Computed values

La3NdSi4O5N6 (P2_13) by DFT-PBEsol -> modulus of rigidity 53 GPa, Young's modulus E 140 GPa
Ni16CoSi7O32 (Cm) by r2SCAN+U -> modulus of rigidity 79 GPa, Young's modulus E 203 GPa
ordered GeTa0.5Nb1.5Te4 (P1) by r2SCAN+rVV10 -> modulus of rigidity 26 GPa, Young's modulus E 64 GPa
Ba3H2Si2O6 (R-3m) by r2SCAN+rVV10 -> modulus of rigidity 37 GPa, Young's modulus E 97 GPa
AgAlF6 (R-3) by r2SCAN+rVV10 -> modulus of rigidity 40 GPa, Young's modulus E 97 GPa
YNiO3 (Pnma) by DFT-r2SCAN -> modulus of rigidity 89 GPa, Young's modulus E 233 GPa
Cu2GeTe2S (Imm2) by DFT-r2SCAN -> modulus of rigidity 26 GPa, Young's modulus E 69 GPa
Ba9W7O27 (R-3m) by DFT-r2SCAN -> modulus of rigidity 70 GPa, Young's modulus E 178 GPa
Cs2NaAl2AsSe3 (Pnma) by r2SCAN+rVV10 -> modulus of rigidity 11 GPa, Young's modulus E 29 GPa
Y3Mn2Co4 (I4_1/amd) by DFT-r2SCAN -> modulus of rigidity 28 GPa, Young's modulus E 78 GPa
K2YPd5As2 (I4/mmm) by DFT-r2SCAN -> modulus of rigidity 18 GPa, Young's modulus E 44 GPa
BeSe (beryllium selenide) (R3m) by DFT-r2SCAN -> modulus of rigidity 56 GPa, Young's modulus E 137 GPa
Al2CS (P-4m2) by DFT-r2SCAN -> modulus of rigidity 74.6 GPa, Young's modulus E 186 GPa
Sr2PBr (R-3m) by r2SCAN+rVV10 -> modulus of rigidity 22 GPa, Young's modulus E 55 GPa
Ca2Y2HfCO2N2 (I4/mmm) by DFT-r2SCAN -> modulus of rigidity 115 GPa, Young's modulus E 277 GPa
Hg3Ge23 (Pm-3n) by r2SCAN+rVV10 -> modulus of rigidity 47 GPa, Young's modulus E 115 GPa
Sn7Ge15IrO44(AsO4) (P1) by DFT-r2SCAN -> modulus of rigidity 50 GPa, Young's modulus E 124 GPa
K2ZnZrSe3S (Cm) by DFT-r2SCAN -> modulus of rigidity 21 GPa, Young's modulus E 53 GPa
Zr5Co4 (I-43m) by DFT-r2SCAN -> modulus of rigidity 52 GPa, Young's modulus E 136 GPa
Y2HfN3 (Fddd) by DFT-r2SCAN -> modulus of rigidity 152 GPa, Young's modulus E 365 GPa
ordered OsGe0.25Si0.75 (P2_1) by DFT-r2SCAN -> modulus of rigidity 85 GPa, Young's modulus E 225 GPa
La3MoO6 (R-3) by r2SCAN+U+rVV10 -> modulus of rigidity 36 GPa, Young's modulus E 98 GPa
ScV2O4 (Fd-3m) by DFT-r2SCAN -> modulus of rigidity 50 GPa, Young's modulus E 139 GPa
Zr3InC2Bi (P2/m) by DFT-r2SCAN -> modulus of rigidity 55 GPa, Young's modulus E 142 GPa
HfTi2SiC2 (P6_3/mmc) by DFT-r2SCAN -> modulus of rigidity 141 GPa, Young's modulus E 339 GPa
Bi3In3O2F14 (Pc) by r2SCAN+rVV10 -> modulus of rigidity 33 GPa, Young's modulus E 88 GPa
HgGaO2 (P-1) by DFT-r2SCAN -> modulus of rigidity 40 GPa, Young's modulus E 103 GPa
MgNbOsIr (F-43m) by DFT-r2SCAN -> modulus of rigidity 127 GPa, Young's modulus E 323 GPa
Mn13Ge2 (P-1) by DFT-r2SCAN -> modulus of rigidity 43 GPa, Young's modulus E 110 GPa
CdPdIn2Te4 (I-42m) by DFT-r2SCAN -> modulus of rigidity 15 GPa, Young's modulus E 40 GPa
Ce8BiTh3O24 (P-3m1) by DFT-r2SCAN -> modulus of rigidity 75 GPa, Young's modulus E 199 GPa
Ag2CrO4 (silver chromate) (Pnma) by DFT-r2SCAN -> modulus of rigidity 11 GPa, Young's modulus E 31 GPa